First-principles data

| Compound | Symmetry | Case | Theory | Result |
|---|---|---|---|---|
| PbSi5N8 | F-43m | - | GFN1-xTB (tight binding) | C44 151.9 GPa |
| Mg4CBr4 | No. 139 | at p = 6 GPa | GLLB-SC | calculated smallest direct gap 3.094 eV |